DFT results

crystal & case & method & remark & result \\
\hline
the aqueous cleavage of the Ge-H bond of Ge(SiH3)F2-H (a cluster model of SiGe) by HF2⁻ & 3 further explicit waters, etchant at 1 mol/L, associative path & LC-ωPBE-D3(BJ)/SMD//B3LYP-D4 & this method missed its lab check & ΔG of the reactant complex vs. separated reactants (25 °C) 17.2 kJ/mol; Gibbs free energy of the first intermediate (adduct) relative to the separated reactants at 25 °C 15.2 kJ/mol; Gibbs energy ΔG of the 2nd intermediate (addition complex) relative to the infinitely separated reactants at 25 °C 64.2 kJ/mol; Gibbs energy of the third transition state relative to the separated reactants (Ge-H breaks and H transfer, 25 °C) 115.3 kJ/mol; ΔG of the product complex vs. separated reactants (25 °C) -17.1 kJ/mol \\
aqueous cleavage of the Ge-Si bond of GeH-Si at a corner of a ten-atom cage cut from silicon and capped with H, as on a (111) face, with Si elsewhere (a cluster model of SiGe) by F⁻ & 3 further explicit waters, etchant at 1 mol/L, direct path with no adduct & r2SCAN-D4/SMD//B3LYP-D4 & this method missed its lab check & ΔG of the reactant complex vs. separated reactants (25 °C) 31.4 kJ/mol; Gibbs energy of the first transition state relative to the separated reactants (Ge-F forms, Ge-O forms and Ge-Si breaks, 25 °C) 171.1 kJ/mol; free energy at 25 °C of the bond-cleaved intermediate with a new group on the centre, relative to the isolated reactants 158.2 kJ/mol; relative Gibbs energy of TS2 (hydrogen transfer, 25 °C, separated reactants as zero) 160.6 kJ/mol; ΔG of the product complex vs. separated reactants (25 °C) 75.7 kJ/mol \\